Calculated properties

NaMgAsI6 in P312, No. 149
functional: DD-r2SCANH
calculated min. direct gap: 3.405 eV

Sr2CaSn3O9 (strontium calcium tin oxide) in Pm, No. 6, same cell size and shape as Sr2CaTi3O9
functional: HSE
calculated min. direct gap: 4.969 eV

Ba4Mg4AsP3O2 in Amm2, No. 38, -4.5% (010) biaxial strain
functional: HSE
calculated min. direct gap: 0.625 eV
direction-averaged in-plane stress σ_ip (positive for tension): -7.411 GPa

C16H16N2Se4 in P-1
functional: r²SCAN
calculated min. direct gap: 1.424 eV